Simulation summary

compound  case  theory  remark  equilibrium charge state with E_F = E_VBM of GaN [e]  stable defect charge state at E_F = E_C of GaN [e]
O interstitial near the SiO2/GaN(1-100) interface  0.5 Å deep in the amorphous SiO2 measured from interface #1, number of Si bonds 2 for charge 0 e and 2 for charge -2 e  r²SCAN  one site in one model; shallow levels aren't counted; the defect moves or rebonds away from this site  0.00  -2